Relaxed structures from a DFT study of these cases:
- a 2-atom Ni cluster on monolayer MoTe2
- a single Ni adatom on monolayer MoTe2
- a 3-atom Ni cluster on monolayer MoTe2
- a 4-atom Ni cluster on monolayer MoTe2
- a 5-atom Ni cluster on monolayer MoTe2
- a 6-atom Ni cluster on monolayer MoTe2

They can include metastable forms and reference structures, such as a clean host or a free molecule. Learned potentials proposed many of the starting structures, and made any amorphous part.

A slab (Mo16Ni4Te32), relaxed in r2SCAN+rVV10:
52
Lattice="14.1584 0 0 7.0792 12.2615 0 0 0 22.1" pbc="T T F"
Te 8.82 1.028 1.922
Te 12.377 1.028 1.916
Te 7.094 4.062 1.9
Te 10.609 4.077 1.94
Te 14.142 4.116 1.895
Te 5.292 7.121 1.916
Te 8.844 7.138 1.912
Te 12.398 7.132 1.922
Te 7.093 10.222 1.91
Te 17.663 10.22 1.938
Te 1.723 1.062 1.96
Te 15.922 7.162 1.959
Te 10.636 10.114 1.961
Te 3.569 4.03 2.08
Te 14.101 10.252 2.16
Te 5.242 0.96 2.303
Mo 10.606 0.038 3.722
Mo 12.41 3.082 3.72
Mo 7.094 6.102 3.707
Mo 10.614 6.129 3.721
Mo 14.149 6.112 3.75
Mo 8.813 9.146 3.735
Mo 5.327 9.191 3.685
Mo 21.194 12.257 3.726
Mo 8.843 3.063 3.752
Mo 15.77 3.144 3.81
Mo 17.69 6.156 3.754
Mo 12.333 9.029 3.847
Mo 15.964 9.168 3.788
Mo 10.321 12.045 3.824
Mo 7.285 0.103 3.932
Mo 5.501 3.199 3.883
Ni 3.591 1.961 4.65
Ni 12.375 11.242 4.797
Te 12.361 1.033 5.511
Te 10.631 4.086 5.506
Te 8.826 7.107 5.513
Te 5.332 7.169 5.498
Te 7.029 10.204 5.503
Te 17.779 10.228 5.503
Te 14.074 4.127 5.603
Te 7.224 4.208 5.634
Te 12.38 6.948 5.634
Te 15.921 7.138 5.558
Te 1.472 1.103 5.737
Te 9.042 1.12 5.651
Te 3.523 4.221 5.66
Te 14.49 10.278 5.812
Te 10.327 10.011 5.864
Te 5.695 1.263 5.979
Ni 3.608 0.085 6.287
Ni 12.478 9.188 6.432

A slab (Mo16Ni4Te32), relaxed in r2SCAN+rVV10:
52
Lattice="14.1584 0 0 7.0792 12.2615 0 0 0 22.1" pbc="T T F"
Te 3.603 4.111 1.886
Te 10.554 4.11 1.887
Te 14.156 4.278 1.925
Te 7.08 10.103 1.863
Te 1.925 0.889 1.955
Te 12.237 0.889 1.963
Te 5.321 1.022 2.007
Te 8.841 1.022 2.009
Te 7.079 4.079 1.977
Te 5.3 7.149 1.978
Te 8.858 7.149 1.976
Te 12.382 7.179 1.98
Te 15.936 7.18 1.981
Te 10.641 10.204 1.991
Te 14.16 10.208 2.021
Te 17.677 10.207 1.996
Ni 14.161 2.038 2.632
Mo 7.085 11.969 3.738
Mo 7.08 0.01 3.788
Mo 5.295 3.102 3.784
Mo 8.861 3.103 3.785
Mo 1.995 3.186 3.787
Mo 12.162 3.185 3.789
Mo 3.535 6.098 3.761
Mo 7.079 6.123 3.758
Mo 10.623 6.099 3.76
Mo 14.158 6.24 3.8
Mo 5.317 9.204 3.769
Mo 8.843 9.204 3.767
Mo 12.362 9.183 3.804
Mo 15.956 9.183 3.806
Mo 10.697 12.197 3.831
Mo 17.62 12.2 3.838
Ni 14.152 1.902 4.83
Te 5.298 7.131 5.538
Te 8.861 7.132 5.538
Te 5.367 1.042 5.589
Te 8.788 1.044 5.591
Te 7.078 4.107 5.572
Te 14.16 4.218 5.596
Te 12.356 7.164 5.595
Te 15.96 7.163 5.596
Te 10.605 10.184 5.614
Te 14.158 10.211 5.578
Te 17.713 10.184 5.616
Te 3.625 4.16 5.66
Te 10.531 4.162 5.66
Te 7.08 9.964 5.701
Te 2.099 1.126 5.849
Te 12.051 1.132 5.866
Ni 7.074 12.25 6.284
Ni 14.154 2.215 7.109

A slab (Mo16Ni4Te32), relaxed in r2SCAN+rVV10:
52
Lattice="14.1584 0 0 7.0792 12.2615 0 0 0 22.1" pbc="T T F"
Te 12.38 1.05 1.909
Te 1.755 1.054 1.902
Te 3.502 4.087 1.897
Te 7.139 4.112 1.866
Te 5.309 7.133 1.904
Te 8.868 7.141 1.898
Te 15.899 7.147 1.908
Te 7.097 10.227 1.904
Te 10.627 10.151 1.861
Te 17.669 10.234 1.923
Te 8.845 1.036 1.978
Te 10.591 4.07 1.998
Te 14.169 4.081 1.984
Te 12.389 7.187 2.001
Te 14.144 10.212 1.973
Te 5.338 1.003 2.389
Mo 10.651 0.014 3.728
Mo 14.143 0.025 3.686
Mo 5.379 3.407 3.749
Mo 7.111 6.126 3.694
Mo 10.598 6.141 3.747
Mo 17.668 6.132 3.686
Mo 8.872 9.171 3.694
Mo 15.93 9.162 3.727
Mo 19.466 9.197 3.671
Mo 10.363 12.018 3.749
Mo 1.779 3.063 3.807
Mo 8.801 3.082 3.839
Mo 12.389 3.055 3.757
Mo 14.169 6.136 3.757
Mo 12.35 9.238 3.838
Mo 14.417 12.106 3.881
Ni 4.023 1.762 4.95
Ni 6.533 1.811 5.116
Ni 12.313 11.834 5.135
Te 12.427 1.005 5.53
Te 15.962 7.128 5.531
Te 5.307 7.168 5.459
Te 8.824 7.167 5.516
Te 7.066 10.212 5.459
Te 17.726 10.202 5.493
Te 1.674 0.983 5.609
Te 10.64 4.118 5.557
Te 14.148 4.094 5.559
Te 3.523 4.19 5.612
Te 12.372 7.121 5.553
Te 9.073 1.074 5.691
Te 7.12 4.226 5.679
Te 14.225 9.998 5.695
Te 10.519 10.11 5.684
Ni 14.246 12.213 6.592
Te 5.136 1.133 7.184

A slab (Mo16Ni4Te32), relaxed in r2SCAN+rVV10:
52
Lattice="14.1584 0 0 7.0792 12.2615 0 0 0 22.1" pbc="T T F"
Te 8.879 1.045 1.899
Te 12.359 1.044 1.899
Te 7.114 4.102 1.899
Te 14.124 4.101 1.899
Te 5.321 7.146 1.932
Te 8.854 7.116 1.899
Te 12.384 7.115 1.899
Te 15.917 7.146 1.933
Te 17.698 10.231 1.933
Te 1.67 1.079 2.004
Te 5.409 1.079 2.006
Te 10.619 4.087 1.972
Te 10.619 10.103 2.005
Te 3.54 4.039 2.068
Te 7.12 10.242 2.068
Te 14.117 10.242 2.067
Mo 3.538 0 3.667
Mo 10.619 0.05 3.734
Mo 8.833 3.056 3.749
Mo 12.405 3.056 3.749
Mo 7.123 6.106 3.734
Mo 10.619 6.149 3.749
Mo 14.115 6.106 3.734
Mo 17.698 6.162 3.729
Mo 15.955 9.181 3.729
Mo 19.441 9.18 3.729
Mo 7.271 0.099 3.831
Mo 13.969 0.1 3.831
Mo 5.491 3.181 3.831
Mo 15.747 3.179 3.831
Mo 8.839 8.982 3.831
Mo 12.398 8.981 3.83
Ni 3.541 2.039 4.69
Ni 8.852 11.241 4.692
Ni 12.385 11.243 4.689
Te 10.619 4.088 5.515
Te 5.318 7.148 5.513
Te 15.92 7.148 5.512
Te 17.698 10.228 5.512
Te 8.971 1.077 5.621
Te 12.267 1.076 5.62
Te 7.188 4.165 5.62
Te 14.05 4.165 5.62
Te 8.836 7.02 5.62
Te 12.402 7.02 5.62
Te 3.538 4.279 5.664
Te 6.912 10.122 5.664
Te 14.324 10.121 5.663
Te 1.436 1.215 5.895
Te 5.645 1.215 5.894
Te 10.62 9.832 5.893
Ni 3.54 0 6.115

A slab (Mo16Ni4Te32), relaxed in PBEsol:
52
Lattice="13.9651 0 0 6.9826 12.0942 0 0 0 21.7983" pbc="T T F"
Te 8.761 1.037 1.835
Te 12.187 1.037 1.834
Te 7.024 4.045 1.835
Te 13.924 4.045 1.835
Te 8.737 7.012 1.834
Te 12.21 7.012 1.835
Te 1.642 1.067 1.947
Te 5.34 1.068 1.948
Te 10.474 4.031 1.925
Te 5.256 7.044 1.862
Te 15.692 7.044 1.861
Te 10.474 9.96 1.947
Te 17.456 10.1 1.862
Te 3.492 3.966 2.013
Te 7.037 10.11 2.012
Te 13.909 10.111 2.013
Mo 3.491 0 3.603
Mo 10.474 0.056 3.683
Mo 8.71 3.013 3.708
Mo 12.238 3.013 3.707
Mo 7.031 6.019 3.683
Mo 13.917 6.019 3.683
Mo 10.474 6.069 3.707
Mo 17.456 6.082 3.662
Mo 15.741 9.053 3.662
Mo 19.171 9.053 3.663
Mo 7.187 0.11 3.78
Mo 13.761 0.109 3.779
Mo 5.434 3.145 3.78
Mo 15.514 3.145 3.78
Mo 8.721 8.839 3.78
Mo 12.226 8.839 3.78
Ni 3.492 2.016 4.653
Ni 8.728 11.086 4.653
Ni 12.219 11.087 4.652
Te 10.474 4.032 5.48
Te 5.244 7.05 5.461
Te 15.703 7.05 5.461
Te 17.456 10.088 5.461
Te 8.856 1.062 5.593
Te 12.092 1.062 5.592
Te 7.094 4.115 5.593
Te 13.854 4.115 5.593
Te 3.491 4.24 5.609
Te 8.712 6.917 5.593
Te 12.236 6.917 5.593
Te 6.801 9.974 5.609
Te 14.146 9.974 5.609
Te 1.391 1.212 5.848
Te 5.592 1.213 5.849
Te 10.474 9.67 5.849
Ni 3.491 0 6.076

A slab (Mo16Ni4Te32), relaxed in rev-vdW-DF2:
52
Lattice="14.1524 0 0 7.0762 12.2564 0 0 0 22.0907" pbc="T T F"
Te 8.878 1.047 1.878
Te 12.351 1.047 1.878
Te 7.115 4.101 1.878
Te 14.114 4.101 1.878
Te 5.32 7.142 1.915
Te 8.851 7.108 1.878
Te 12.377 7.109 1.878
Te 15.909 7.142 1.914
Te 17.691 10.229 1.915
Te 1.665 1.081 1.986
Te 5.41 1.081 1.986
Te 10.614 4.085 1.961
Te 10.614 10.093 1.986
Te 3.538 4.037 2.053
Te 7.122 10.239 2.054
Te 14.108 10.239 2.054
Mo 3.537 -0.001 3.647
Mo 10.614 0.055 3.733
Mo 7.123 6.101 3.733
Mo 14.105 6.101 3.732
Mo 17.691 6.162 3.726
Mo 15.95 9.176 3.725
Mo 19.432 9.176 3.725
Mo 7.277 0.106 3.829
Mo 13.951 0.105 3.829
Mo 8.828 3.054 3.751
Mo 12.4 3.054 3.751
Mo 5.499 3.186 3.828
Mo 15.73 3.186 3.828
Mo 10.614 6.148 3.751
Mo 8.836 8.965 3.829
Mo 12.393 8.965 3.829
Ni 3.539 2.039 4.686
Ni 8.848 11.236 4.688
Ni 12.38 11.237 4.687
Te 10.614 4.085 5.531
Te 5.317 7.144 5.524
Te 15.911 7.144 5.524
Te 17.69 10.225 5.523
Te 8.971 1.077 5.641
Te 12.258 1.077 5.641
Te 7.187 4.166 5.641
Te 14.042 4.167 5.641
Te 8.83 7.013 5.641
Te 12.398 7.013 5.641
Te 3.538 4.285 5.675
Te 6.903 10.114 5.676
Te 14.325 10.114 5.675
Te 1.418 1.225 5.91
Te 5.659 1.225 5.911
Te 10.614 9.808 5.911
Ni 3.538 0 6.133

A slab (Mo16Ni4Te32), relaxed in PBEsol:
52
Lattice="13.9651 0 0 6.9826 12.0942 0 0 0 21.7983" pbc="T T F"
Te 3.559 4.053 1.821
Te 10.406 4.053 1.821
Te 13.965 4.261 1.846
Te 6.983 9.955 1.796
Te 1.911 0.852 1.893
Te 12.055 0.852 1.893
Te 6.982 4.022 1.907
Te 5.226 7.047 1.908
Te 8.74 7.047 1.908
Te 12.211 7.093 1.918
Te 15.72 7.093 1.918
Te 10.504 10.07 1.937
Te 17.427 10.07 1.937
Te 5.245 1.006 1.962
Te 8.721 1.006 1.963
Te 13.965 10.068 1.966
Ni 13.965 2.027 2.506
Mo 6.982 0.002 3.747
Mo 1.971 3.13 3.724
Mo 5.231 3.069 3.734
Mo 8.734 3.069 3.734
Mo 11.994 3.13 3.724
Mo 3.484 6.017 3.703
Mo 6.983 6.036 3.7
Mo 10.481 6.017 3.703
Mo 13.965 6.17 3.747
Mo 8.731 9.072 3.71
Mo 19.199 9.072 3.71
Mo 6.982 11.792 3.684
Mo 12.194 9.061 3.763
Mo 15.736 9.061 3.763
Mo 10.541 12.03 3.799
Mo 17.39 12.029 3.799
Ni 13.965 1.835 4.707
Te 6.982 4.058 5.537
Te 13.965 4.158 5.53
Te 5.224 7.028 5.491
Te 8.742 7.028 5.491
Te 13.965 10.07 5.549
Te 5.298 1.037 5.552
Te 8.668 1.036 5.551
Te 3.574 4.11 5.61
Te 10.391 4.111 5.61
Te 12.185 7.063 5.557
Te 15.745 7.063 5.556
Te 6.982 9.796 5.647
Te 10.452 10.04 5.581
Te 17.479 10.04 5.581
Te 2.085 1.143 5.826
Te 11.88 1.143 5.827
Ni 6.982 12.066 6.232
Ni 13.963 2.205 7.012

A slab (Mo16Ni4Te32), relaxed in rev-vdW-DF2:
52
Lattice="14.1524 0 0 7.0762 12.2564 0 0 0 22.0907" pbc="T T F"
Te 7.076 10.094 1.84
Te 1.929 0.871 1.935
Te 12.225 0.871 1.938
Te 3.6 4.105 1.87
Te 10.552 4.105 1.87
Te 14.152 4.308 1.887
Te 5.315 1.021 2.002
Te 8.838 1.02 2.003
Te 7.076 4.077 1.955
Te 5.296 7.142 1.954
Te 8.856 7.141 1.953
Te 12.373 7.186 1.961
Te 15.932 7.186 1.961
Te 10.642 10.204 1.979
Te 14.152 10.204 2.008
Te 17.664 10.204 1.98
Ni 14.154 2.057 2.568
Mo 7.078 11.959 3.736
Mo 7.076 0.005 3.793
Mo 5.299 3.107 3.784
Mo 8.853 3.108 3.785
Mo 1.992 3.17 3.783
Mo 12.16 3.17 3.784
Mo 3.531 6.098 3.755
Mo 7.076 6.119 3.752
Mo 10.621 6.098 3.755
Mo 14.152 6.25 3.793
Mo 8.846 9.194 3.759
Mo 12.357 9.182 3.809
Mo 15.948 9.182 3.809
Mo 19.46 9.195 3.76
Mo 10.681 12.193 3.843
Mo 17.624 12.193 3.845
Ni 14.151 1.857 4.784
Te 5.294 7.125 5.548
Te 8.858 7.125 5.548
Te 5.367 1.046 5.605
Te 8.784 1.046 5.605
Te 7.076 4.111 5.591
Te 14.153 4.211 5.593
Te 12.352 7.159 5.61
Te 15.953 7.159 5.61
Te 10.595 10.177 5.633
Te 14.152 10.206 5.6
Te 17.71 10.177 5.634
Te 3.622 4.164 5.668
Te 10.53 4.165 5.668
Te 7.076 9.942 5.704
Te 2.111 1.148 5.891
Te 12.039 1.149 5.895
Ni 7.075 12.233 6.311
Ni 14.149 2.233 7.109

A slab (Mo16Ni4Te32), relaxed in r2SCAN+rVV10:
52
Lattice="14.1584 0 0 7.0792 12.2615 0 0 0 22.1" pbc="T T F"
Te 1.759 0.966 1.927
Te 5.365 7.185 1.879
Te 12.336 7.171 1.927
Te 10.619 10.218 1.942
Te 5.32 1.007 1.951
Te 8.852 1.024 1.978
Te 12.397 1.042 2.008
Te 3.64 3.992 1.954
Te 7.096 4.092 1.966
Te 10.641 4.084 2.008
Te 8.858 7.144 1.966
Te 15.896 7.288 1.954
Te 7.076 10.23 1.966
Te 14.151 10.235 1.951
Te 17.711 10.23 1.966
Te 14.044 4.021 2.096
Ni 15.954 5.124 2.987
Mo 8.854 9.199 3.743
Mo 12.389 9.203 3.741
Mo 10.624 12.26 3.741
Mo 5.38 3.009 3.776
Mo 8.855 3.083 3.765
Mo 10.618 6.138 3.787
Mo 7.056 6.16 3.751
Mo 3.767 6.262 3.791
Mo 5.323 9.161 3.751
Mo 15.914 9.285 3.776
Mo 7.085 12.258 3.787
Mo 14.14 12.251 3.764
Mo 17.716 12.259 3.765
Mo 1.837 2.813 3.852
Mo 12.3 3.014 3.891
Mo 13.974 6.316 3.852
Ni 15.806 5.038 5.239
Te 8.842 1.018 5.541
Te 8.812 7.166 5.543
Te 7.072 10.179 5.543
Te 10.626 10.222 5.522
Te 12.367 0.934 5.613
Te 5.311 0.993 5.569
Te 7.118 4.096 5.552
Te 10.532 4.112 5.612
Te 14.134 10.234 5.569
Te 17.725 10.247 5.552
Te 1.796 0.712 5.713
Te 3.825 4.126 5.71
Te 5.416 7.214 5.656
Te 12.133 7.33 5.713
Te 16.105 7.38 5.71
Te 13.821 3.892 6.027
Ni 1.823 2.941 6.41
Ni 14.078 6.239 6.41

A slab (Mo16Ni4Te32), relaxed in PBEsol:
52
Lattice="13.9651 0 0 6.9826 12.0942 0 0 0 21.7983" pbc="T T F"
Te 5.3 7.091 1.811
Te 1.735 0.954 1.872
Te 5.244 0.989 1.891
Te 8.726 1.006 1.915
Te 12.229 1.018 1.932
Te 3.6 3.931 1.912
Te 7 4.04 1.902
Te 10.487 4.035 1.932
Te 8.737 7.05 1.906
Te 12.167 7.073 1.872
Te 15.679 7.2 1.912
Te 6.983 10.088 1.906
Te 10.473 10.078 1.891
Te 13.952 10.094 1.891
Te 17.473 10.089 1.902
Te 13.838 3.958 2.025
Ni 15.728 5.049 2.943
Mo 10.493 -0.001 3.706
Mo 5.321 2.959 3.727
Mo 8.737 3.041 3.706
Mo 6.96 6.079 3.7
Mo 10.469 6.054 3.735
Mo 3.73 6.185 3.737
Mo 5.253 9.035 3.7
Mo 8.731 9.072 3.699
Mo 12.22 9.076 3.699
Mo 15.697 9.176 3.727
Mo 6.985 12.086 3.735
Mo 10.478 12.092 3.699
Mo 13.942 12.081 3.715
Mo 1.798 2.76 3.816
Mo 12.115 2.963 3.815
Mo 13.762 6.224 3.816
Ni 15.618 4.986 5.202
Te 5.238 0.977 5.535
Te 8.722 1.004 5.493
Te 7.034 4.042 5.511
Te 8.689 7.067 5.506
Te 6.973 10.039 5.506
Te 10.479 10.081 5.491
Te 13.939 10.095 5.535
Te 17.491 10.118 5.511
Te 12.196 0.922 5.566
Te 10.388 4.053 5.566
Te 5.347 7.118 5.62
Te 1.764 0.696 5.674
Te 3.806 4.07 5.665
Te 11.959 7.227 5.674
Te 15.902 7.308 5.665
Te 13.631 3.838 5.905
Ni 1.815 2.907 6.414
Ni 13.899 6.165 6.414

A slab (Mo16Ni4Te32), relaxed in rev-vdW-DF2:
52
Lattice="14.1524 0 0 7.0762 12.2564 0 0 0 22.0907" pbc="T T F"
Te 1.759 0.969 1.915
Te 5.316 1.004 1.933
Te 3.646 3.987 1.943
Te 7.095 4.091 1.946
Te 8.855 7.143 1.947
Te 5.365 7.183 1.856
Te 12.333 7.167 1.915
Te 15.89 7.292 1.942
Te 7.075 10.225 1.947
Te 10.613 10.213 1.927
Te 14.142 10.23 1.933
Te 17.705 10.227 1.946
Te 8.847 1.022 1.959
Te 12.393 1.038 1.986
Te 10.634 4.085 1.986
Te 14.032 4.016 2.082
Ni 15.946 5.121 2.996
Mo 7.054 6.158 3.747
Mo 5.322 9.158 3.747
Mo 8.848 9.194 3.743
Mo 12.382 9.199 3.742
Mo 10.619 12.251 3.742
Mo 5.385 3.004 3.773
Mo 8.853 3.081 3.759
Mo 10.609 6.136 3.785
Mo 3.772 6.263 3.787
Mo 15.908 9.29 3.773
Mo 7.081 12.248 3.785
Mo 14.132 12.245 3.761
Mo 17.709 12.255 3.759
Mo 1.837 2.805 3.864
Mo 12.288 3.009 3.884
Mo 13.962 6.316 3.864
Ni 15.803 5.038 5.269
Te 10.619 10.216 5.54
Te 12.36 0.932 5.625
Te 5.309 0.991 5.584
Te 8.838 1.017 5.551
Te 7.122 4.095 5.565
Te 10.526 4.11 5.625
Te 8.804 7.162 5.558
Te 7.067 10.172 5.558
Te 14.127 10.23 5.584
Te 17.722 10.249 5.564
Te 1.791 0.701 5.729
Te 3.841 4.124 5.723
Te 5.416 7.212 5.671
Te 12.117 7.329 5.729
Te 16.106 7.392 5.723
Te 13.804 3.884 6.035
Ni 1.83 2.935 6.464
Ni 14.071 6.245 6.464

A slab (Mo16Ni5Te32, net moment 2 μB), relaxed in r2SCAN+rVV10:
53
Lattice="14.1584 0 0 7.0792 12.2615 0 0 0 22.1" pbc="T T F"
Te 1.75 1.029 1.949
Te 8.879 1.034 1.935
Te 3.506 4.092 1.912
Te 7.108 4.083 1.918
Te 12.392 7.128 1.914
Te 8.873 7.174 1.941
Te 15.899 7.175 1.943
Te 12.393 1.002 1.997
Te 10.619 4.082 1.979
Te 14.163 4.08 1.977
Te 5.305 7.168 1.954
Te 7.095 10.23 1.962
Te 17.676 10.233 1.967
Te 10.642 10.243 2.147
Te 14.136 10.246 2.143
Te 5.307 1.009 2.152
Mo 5.3 3.228 3.729
Mo 7.112 6.118 3.715
Mo 17.66 6.119 3.717
Mo 10.596 0.002 3.785
Mo 8.845 3.048 3.771
Mo 1.779 3.059 3.773
Mo 12.391 3.06 3.766
Mo 10.641 6.143 3.759
Mo 14.137 6.133 3.759
Mo 8.778 9.156 3.79
Mo 15.988 9.158 3.792
Mo 19.466 9.235 3.75
Mo 7.107 12.252 3.789
Mo 3.351 0.095 3.884
Mo 7.274 0.1 3.871
Mo 12.396 8.966 3.865
Ni 12.393 11.255 4.667
Te 7.104 4.144 5.55
Te 10.625 4.097 5.546
Te 14.153 4.095 5.55
Te 5.306 7.145 5.489
Te 12.392 1.016 5.555
Te 5.314 1.328 5.637
Te 3.512 4.152 5.559
Te 8.821 7.097 5.554
Te 15.953 7.096 5.558
Te 7.043 10.21 5.587
Te 17.727 10.217 5.58
Te 1.617 1.119 5.717
Te 9.011 1.118 5.724
Te 12.392 6.999 5.658
Te 10.493 9.977 5.768
Te 14.279 9.977 5.784
Ni 10.644 12.233 6.633
Ni 14.149 12.246 6.604
Ni 12.388 10.774 7.318
Ni 5.301 0.602 8.152

A slab (Mo16Ni5Te32, net moment 2 μB), relaxed in r2SCAN+rVV10:
53
Lattice="14.1584 0 0 7.0792 12.2615 0 0 0 22.1" pbc="T T F"
Te 8.835 1.03 1.941
Te 7.103 4.089 1.891
Te 14.145 4.11 1.935
Te 5.294 7.13 1.946
Te 8.846 7.122 1.926
Te 7.06 10.245 1.913
Te 12.417 1.035 1.968
Te 10.632 4.091 1.976
Te 15.923 7.139 1.968
Te 12.412 7.172 2.027
Te 10.639 10.138 1.964
Te 14.124 10.22 2.024
Te 17.676 10.213 1.953
Te 1.798 1.03 2.112
Te 3.537 4.051 2.104
Te 5.268 1.017 2.152
Mo 10.616 0.024 3.73
Mo 7.092 6.095 3.73
Mo 5.327 9.196 3.719
Mo 8.764 9.153 3.709
Mo 7.16 0.004 3.795
Mo 8.83 3.083 3.751
Mo 12.417 3.09 3.775
Mo 5.499 3.201 3.85
Mo 10.603 6.139 3.764
Mo 14.181 6.105 3.794
Mo 17.687 6.175 3.78
Mo 12.394 9.18 3.844
Mo 15.923 9.166 3.765
Mo 21.205 12.218 3.788
Mo 15.761 3.163 3.866
Mo 10.575 12.054 3.852
Ni 3.555 1.97 4.652
Te 12.349 1.022 5.548
Te 10.61 4.083 5.543
Te 8.812 7.13 5.534
Te 5.334 7.171 5.525
Te 17.725 10.218 5.51
Te 8.928 1.054 5.561
Te 7.198 4.178 5.645
Te 12.387 7.035 5.63
Te 15.93 7.167 5.589
Te 10.445 10.028 5.598
Te 7.033 10.178 5.558
Te 14.069 4.135 5.674
Te 3.55 4.224 5.676
Te 14.281 10.275 5.658
Te 1.537 1.038 5.782
Te 5.614 1.118 5.78
Ni 10.671 12.242 6.571
Ni 12.398 9.19 6.674
Ni 12.774 11.453 7.367
Ni 10.898 10.436 8.127

A slab (Mo16Ni5Te32), relaxed in r2SCAN+rVV10:
53
Lattice="14.1584 0 0 7.0792 12.2615 0 0 0 22.1" pbc="T T F"
Te 1.764 1.024 1.944
Te 8.855 1.024 1.945
Te 3.531 4.062 1.925
Te 7.089 4.062 1.924
Te 5.309 7.149 1.936
Te 8.871 7.154 1.921
Te 12.389 7.151 1.941
Te 15.907 7.155 1.921
Te 7.098 10.236 1.931
Te 17.679 10.235 1.93
Te 12.388 1.016 1.979
Te 10.614 4.093 1.978
Te 14.162 4.093 1.978
Te 5.309 0.977 2.172
Te 10.652 10.238 2.177
Te 14.125 10.238 2.178
Mo 7.118 6.108 3.708
Mo 17.659 6.109 3.709
Mo 19.468 9.234 3.708
Mo 0.019 0.002 3.769
Mo 10.6 0 3.769
Mo 1.779 3.048 3.764
Mo 8.839 3.051 3.765
Mo 12.388 3.066 3.76
Mo 5.311 3.176 3.758
Mo 10.621 6.157 3.765
Mo 14.156 6.159 3.764
Mo 8.754 9.126 3.764
Mo 16.024 9.127 3.764
Mo 3.355 0.109 3.905
Mo 7.262 0.109 3.905
Mo 12.388 8.984 3.906
Ni 12.389 11.233 4.748
Te 12.388 1.018 5.544
Te 10.614 4.094 5.538
Te 14.164 4.094 5.536
Te 5.31 7.149 5.46
Te 3.516 4.14 5.55
Te 7.104 4.141 5.552
Te 8.809 7.097 5.56
Te 15.968 7.098 5.56
Te 7.016 10.209 5.55
Te 17.762 10.209 5.551
Te 1.582 1.134 5.716
Te 9.037 1.134 5.714
Te 12.389 6.942 5.701
Te 5.31 1.321 5.773
Te 10.345 10.076 5.776
Te 14.432 10.076 5.775
Ni 3.516 0.02 6.649
Ni 7.103 0.019 6.65
Ni 12.389 9.198 6.647
Ni 12.388 11.214 7.703

A slab (Mo16Ni5Te32, net moment 2 μB), relaxed in r2SCAN+rVV10:
53
Lattice="14.1584 0 0 7.0792 12.2615 0 0 0 22.1" pbc="T T F"
Te 3.626 4.148 1.832
Te 10.53 4.149 1.829
Te 1.844 0.897 1.868
Te 12.318 0.894 1.867
Te 5.31 1.03 1.895
Te 8.851 1.03 1.895
Te 7.078 4.11 1.917
Te 12.34 7.184 1.923
Te 15.976 7.183 1.924
Te 10.59 10.184 1.942
Te 17.726 10.184 1.943
Te 5.287 7.144 2.024
Te 8.871 7.145 2.026
Te 7.079 10.126 1.959
Te 14.158 10.166 1.97
Te 14.155 4.268 2.125
Ni 14.16 2.005 3.051
Mo 7.08 0.021 3.671
Mo 2.103 3.06 3.694
Mo 5.311 3.081 3.699
Mo 8.847 3.082 3.698
Mo 12.051 3.056 3.69
Mo 12.315 9.178 3.747
Mo 15.999 9.179 3.747
Mo 10.675 12.217 3.719
Mo 17.644 12.217 3.719
Mo 7.078 6.103 3.771
Mo 10.659 6.086 3.82
Mo 17.66 6.089 3.821
Mo 14.158 6.446 3.794
Mo 8.85 9.211 3.801
Mo 19.468 9.208 3.8
Mo 7.08 12.044 3.803
Ni 12.911 4.837 5.112
Ni 15.412 4.84 5.109
Ni 14.157 2.588 5.311
Te 5.364 1.015 5.49
Te 8.796 1.015 5.49
Te 7.079 4.048 5.524
Te 14.158 10.238 5.467
Te 12.116 1.102 5.649
Te 5.303 7.122 5.564
Te 8.856 7.121 5.561
Te 10.62 10.247 5.576
Te 17.696 10.246 5.575
Te 2.045 1.103 5.65
Te 3.66 4.081 5.672
Te 10.501 4.079 5.67
Te 12.336 7.256 5.681
Te 15.981 7.257 5.681
Te 7.078 10 5.742
Ni 14.16 0.065 6.273
Te 14.161 4.141 7.19

A slab (Mo16Ni5Te32), relaxed in r2SCAN+rVV10:
53
Lattice="14.1584 0 0 7.0792 12.2615 0 0 0 22.1" pbc="T T F"
Te 12.412 1.05 1.887
Te 8.878 1.071 1.857
Te 7.098 4.097 1.899
Te 14.16 4.086 1.937
Te 5.307 7.132 1.892
Te 8.859 7.147 1.9
Te 15.916 7.118 1.887
Te 7.096 10.231 1.892
Te 10.62 10.196 1.9
Te 14.13 10.17 1.86
Te 17.674 10.233 1.913
Te 1.77 1.048 1.983
Te 3.517 4.074 1.983
Te 10.587 4.074 1.989
Te 12.384 7.186 1.987
Te 5.318 1.017 2.455
Mo 10.633 0.069 3.671
Mo 12.408 3.062 3.732
Mo 7.088 6.144 3.697
Mo 10.597 6.144 3.741
Mo 14.17 6.116 3.733
Mo 17.691 6.165 3.707
Mo 5.327 9.186 3.663
Mo 8.842 9.181 3.697
Mo 15.877 9.15 3.671
Mo 14.5 12.069 3.74
Mo 21.205 12.251 3.707
Mo 8.802 3.048 3.814
Mo 15.848 3.111 3.833
Mo 5.389 3.402 3.847
Mo 12.379 9.242 3.814
Mo 10.367 12.026 3.848
Ni 3.907 1.833 4.878
Ni 6.601 1.658 5.077
Ni 12.483 11.841 5.071
Te 17.7 10.218 5.415
Te 12.366 1.007 5.509
Te 10.641 4.092 5.528
Te 12.395 7.129 5.529
Te 5.312 7.183 5.486
Te 8.822 7.168 5.511
Te 15.93 7.18 5.508
Te 7.054 10.2 5.486
Te 8.99 1.001 5.637
Te 14.072 4.137 5.583
Te 14.248 10.107 5.635
Te 1.526 1.076 5.68
Te 3.372 4.271 5.679
Te 7.237 4.261 5.701
Te 10.547 9.993 5.701
Ni 3.504 0.001 6.495
Ni 5.29 3.098 6.498
Te 5.559 0.877 7.396
